compound & symmetry & case & method & remark & result \\
\hline
H interstitial near the Si(111) interface with SiO$_2$ & - & depth of 5.2 Å in amorphous SiO$_2$ from interface 1, 1 H neighbor(s) in charge state +1, 1 H neighbor(s) in charge state -1 & TASK & one site in one model; its rebonding leaves an atom further out short of a bond; the defect moves or rebonds away from this site; the same calculation in HSE06 missed its lab check & (0/-1) charge transition level above the Si VBM 0.81 eV \\
AlN(10$\bar{1}$0) with coadsorbed NH$_2$ and H, one on each first-layer Al and N atom, respectively & - & surface N atom (bonded to 3 H and Al; donating 2 H bonds to Cl, donating an H bond to N; 0.1 Å above the adsorbate-free surface's top heavy atom) beside the adsorbed product of the step N-H* + TiCl4 → N-TiCl3* + HCl, areal coverage of 1.08 per square nanometer & PBEsol ΔSCF on r2SCAN+rVV10 geometries & its lab check passed, but had no case like this; the product may have lower forms & N 1s binding energy (referenced to the vacuum level of the adsorbate-free surface, calibrated to one measured line) 403.92 eV; N 1s binding energy shift relative to the substrate peak 2.97 eV \\
clean (111) surface of iridium & - & band of the C-H stretch of CH3 bonded to N (the lower in wavenumber of 2 such; 2 modes per cell) at the reacting site before the step SiMe3* → SiMe2* + Me* (earlier: SiMe3(NMe2) dissociates at its bond to NMe2), 1.0 nm² per periodic cell & r2SCAN+rVV10 & not checked against measurements & per-cell infrared absorption intensity for light polarized normal to the surface 2.9 km/mol \\
clean anatase TiO$_2$(101) surface & - & C atom (bonded to 2 F and 2 C; one of 4 alike) of intact adsorbed octafluorocyclobutane, areal coverage of 0.86 per square nanometer & PBEsol ΔSCF on r2SCAN+rVV10 geometries & its lab check passed, but had no case like this & C 1s binding energy (referenced to the vacuum level of the adsorbate-free surface, calibrated to one measured line) 296.19 eV \\
β-Si$_3$N$_4$(0001) (NH$_2$: 6.0 nm⁻², NH: 6.0 nm⁻²) & - & band of the N-H stretch of weakly hydrogen-bonded NH bonded to two Si (3 modes per cell) at the reacting site before the step N-H* + HfI4 → N-HfI3* + HI, 1.5 nm² per periodic cell & DFT-PBEsol & - & average length of the bonds undergoing the stretching vibration 1.040 Å \\
ordered Hf$_{0.5}$Zr$_{0.5}$O$_2$ & Pc, #7 & $\mathrm{Ta_{Hf}}$–$\mathrm{F_{O}}$ complex, polar orthorhombic phase, Hf and Zr in alternate (001) planes, charge -2, on the O site with 2 Hf at 2.13 to 2.25 Å and 2 Zr at 2.13 to 2.26 Å, atom: Ta with 6 O at 2.02 to 2.60 Å and 1 Zr at 2.93 Å, part of the defect & r2SCAN ΔSCF & such values missed their lab check, which had only other elements; the frozen core may make Ta's shifts 10 to 20% too large & Ta 4f XPS chemical shift vs. Ta on the Hf site (q = +1) -3.59 eV; initial-state term of ΔE$_B$(Ta 4f) (reference: Ta on the Hf site, defect charge +1) -2.86 eV; final-state contribution to the Ta 4f core-level shift relative to Ta on the Hf site in charge state +1 -0.73 eV \\
otherwise uncovered (110) surface of GaAs & - & reaction AsH3(g) + CH3* → AsH2* + CH4(g) (exchange with a surface group; the molecule's H atom bonds to the surface group's C atom, and the rest of the molecule stays on the surface) at a surface Ga atom, with an H-terminated As neighbour, 1.35 nm² supercell & transition-state theory on ωB97M-V//r2SCAN+rVV10 & not checked against measurements & log10(rate/s⁻¹) per free site from the gas at 1 Torr, 400 °C -2.6; log10(rate/s⁻¹) per free site from the gas at 1 Torr, 550 °C -1.8; log10(rate/s⁻¹) per free site from the gas at 1 Torr, 700 °C -1.2; log k (base 10, s⁻¹) referenced to the adsorbed state, T = 400 °C 2.5; log k (base 10, s⁻¹) referenced to the adsorbed state, T = 550 °C 4.2; log k (base 10, s⁻¹) referenced to the adsorbed state, T = 700 °C 5.3 \\
SiH$_3$N(CH$_3$)$_2$* → SiH$_2$N(CH$_3$)$_2$* + H* on Br-precovered, Si-terminated TaSi$_2$(10$\bar{1}$2) (7.9 Br/nm²) & - & slab cell with a surface area of 1.53 nm² & r2SCAN+rVV10//rev-vdW-DF2 & the same calculation in rev-vdW-DF2 missed its lab check on clean surfaces' barriers; the layer has a lower arrangement that the search missed; the surface itself rearranges; the layer rearranges into a higher form than its reference, and a lower one may exist; may include a further rebuilding of the surface & E$_{TS}$ relative to the gas-phase reactant 0.94 eV \\
unfunctionalized (0001) face of hexagonal La$_2$O$_3$ & - & surface O atom (bonded to 3 La, and to C of the adsorbate; 0.4 Å above the adsorbate-free surface's top heavy atom) beside intact adsorbed hexafluoroacetylacetone (enol), areal coverage of 0.83 per square nanometer & HSE06 ΔSCF on r2SCAN+rVV10 geometries & its lab check passed, but had no case like this; a little less sure, as it converged slowly & O 1s binding energy (referenced to the vacuum level of the adsorbate-free surface, calibrated to one measured line) 535.75 eV \\
monoclinic hafnium dioxide & - & $\mathrm{Zr_{Hf}}$–$\mathrm{Si_{Hf}}$ complex, charge +1, spin 1/2, about C1 symmetry, nucleus: Zr with 7 O at 2.01 to 2.52 Å, part of the defect, 4.1 Å from the atom with the most spin & r2SCAN on HSE06 geometries & the isotropic part lacks core polarization; in a test radical the isotropic part was over 25% off the all-electron value & ⁹¹Zr anisotropic hyperfine coupling constant b (A∥ = a + 2b) -0.63 MHz \\
antipolar orthorhombic (Pbca) HfO2 with Se on 3.12% of the anion sites & - & Hf$_{32}$O$_{62}$Se$_2$ cell at its equilibrium lattice parameters & r2SCAN+rVV10 & - & mean Bader charge on Hf atoms 2.71 e; mean Bader charge on O atoms -1.36 e; mean Bader charge on Se atoms -1.04 e \\
SiO2 on 4H-SiC(1-100) & - & Si atom (bonded to 3 C at 1.87 to 1.93 Å and 1 Si at 2.51 Å; 1.9 Å from the defect's centre; 5.4 Å into the 4H-SiC from the interface) at a C vacancy (charge -2; 5.6 Å into the 4H-SiC from the interface) in a stack & DFT-HSE06 & one small model of the interface & Si IAO charge (ground state) 0.55 e \\
amorphous oxide with a metal composition of In:Ga:Zn = 1:2:1 & - & Zn atom (neighbours O at 1.89, 1.97, 1.98 and 2.00 Å; nearest metal Zn at 2.66 Å), pristine structure from quench run 7 & LAK ΔSCF on r2SCAN geometries & not checked against measurements; a learned potential made the glass & Zn 2p BE shift vs. mean Zn BE of the defect-free film 0.15 eV \\
amorphous SiO$_2$ surface model (OH coverage = 4.1 nm⁻²) & - & band of the antisymmetric Si-O stretch of O bonded to C and Si (mixed with the skeletal bend at Si bonded to C and three O; O-C stretch of CH3 bonded to O; one mode per cell) at the reacting site after the step O-H* + Si(nPr)(OMe)3 → O-Si(nPr)(OMe)2* + MeOH, 1.5 nm² per periodic cell & DFT-PBEsol & such values missed their lab check in r2SCAN+rVV10; one small patch, and a learned potential made the glass; another conformer than in r2SCAN+rVV10; the product may have lower forms & vibrational frequency in the harmonic approximation 804 cm-1 \\
non-crystalline Ga$_2$O$_3$ & - & Ga atom (bonded to 5 O; 3.44 Å from the defect) at an O vacancy holding one H (charge -1; as H on metal; the missing O was bonded to 3 Ga; nearest metals Ga at 1.6 Å, Ga at 1.9 Å, Ga at 2.1 Å, Ga at 3.2 Å and Ga at 3.4 Å) & DFT-r2SCAN & such values missed their lab check; a learned potential made the glass; metals trap two of the electrons & ⁷¹Ga QCC (C_Q) -18.6 MHz; EFG asymmetry parameter η 0.46 \\
fluorine adatom on Si-terminated Mo$_3$Si(110) bearing 14.8 preadsorbed Si atoms per square nanometre & - & slab cell with a surface area of 1.35 nm² & rev-vdW-DF2 & the surface itself rearranges; the layer rearranges into a higher form than its reference, and a lower one may exist; an adsorbed state may be short-lived; the layer has a lower arrangement that the search missed & net Bader charge of the adsorbate -0.87 e; adsorbate-induced work function change 0.18 eV; highest-frequency harmonic mode of the adsorbate 622 cm-1 \\